Calculated properties

Calculations on the band of the Hf-O stretch of O bonded to Ga and Hf (mixed with the Ga-O stretch of O bonded to Ga and Hf; one mode per cell) at the reacting site after the step Ga-O-H* + HfCl4 → Ga-O-HfCl3* + HCl (earlier: GaMe3 binds at O-H and loses Me as CH4, then H2O replaces the grafted group's Me with OH, releasing CH4 (twice)) on α-cristobalite SiO2(101) with 4.9 single silanols per nm² (1.6 nm² cell) with GGA-PBEsol (remark: not checked against measurements; another conformer than in r2SCAN+rVV10; the product may have lower forms; rough, from few k-points) yield an IR intensity per cell summed over both in-plane directions of 140 km/mol. With r2SCAN+rVV10, we obtain for the band of the Ga-O stretch of OH bonded to Ga and In (one mode per cell) at the reacting site before the step O-GaMe2* + H2O → O-GaMe(OH)* + CH4 (earlier: GaMe3 binds at O-H and loses Me as CH4) on amorphous InGaZnO4 with 6.9 OH per nm² (1.2 nm² cell) (remark: not checked against measurements; one small patch, and a learned potential made the glass; less sure, as it couples to atoms that were held) an IR intensity per cell with the field normal to the surface of 1.3 km/mol. With r2SCAN+rVV10, we obtain for the band of the antisymmetric N-H stretch of NH2 bonded to Si (3 modes per cell) at the reacting site before the step N-H* + SiMe3(NMe2) → N-SiMe3* + HNMe2 on 2×1-reconstructed (100) face of silicon with each row consisting of identically oriented NH₂–Si–Si–H dimers (1.2 nm² surface cell) (remark: not checked against measurements) an IR intensity per cell with the field normal to the surface of 3.1 km/mol. With r2SCAN+rVV10, we obtain for the band of the C-C stretch of CH bonded to two C (mixed with the bend of CH bonded to two C; the highest in wavenumber of 3 such; 2 modes per cell) at the reacting site after the step N-H* + SiPh(OMe)3 → N-SiPh(OMe)2* + MeOH on β-Si3N4(0001) with 6.0 NH2 and 6.0 NH per nm² (1.5 nm² cell) (remark: not checked against measurements; the product may have lower forms) an IR intensity per cell with the field normal to the surface of 0.2 km/mol. With rev-vdW-DF2, we obtain for the band of the Hf-O stretch of OH bonded to Hf (mixed with the motion of the slab's own bonds; torsion of OH bonded to Hf; one mode per cell) at the reacting site before the step O-H* + ZrCl4 → O-ZrCl3* + HCl on hydroxylated monoclinic HfO2(-111), with 2.3 terminal OH and 2.3 bridging OH per nm² (1.3 nm² cell) (remark: not checked against measurements; less sure, as it couples to atoms that were held) an IR intensity per cell with the field normal to the surface of 14 km/mol. Calculations on the band of the antisymmetric Ru-O stretch of O bonded to four Ru (the lower in wavenumber of 2 such; one mode per cell) at the reacting site after the step RuCp2 → Ru(C5H5)* + C5H5* on Ru(0001), with a quarter layer of O in hcp hollows (2×2) (1.0 nm² cell) with rev-vdW-DF2 (remark: not checked against measurements; another conformer than in r2SCAN+rVV10; the product may have lower forms) yield an IR intensity per cell with the field normal to the surface of 0.0 km/mol. Calculations on the band of the antisymmetric C-H stretch of CH3 bonded to C (the highest in wavenumber of 3 such; one mode per cell) at the reacting site after the step ZnEt2 → ZnEt* + Et* on Mo(110) with no preadsorbed species (1.1 nm² surface cell) with rev-vdW-DF2 (remark: not checked against measurements; the product may have lower forms) yield an IR intensity per cell with the field normal to the surface of 0.0 km/mol.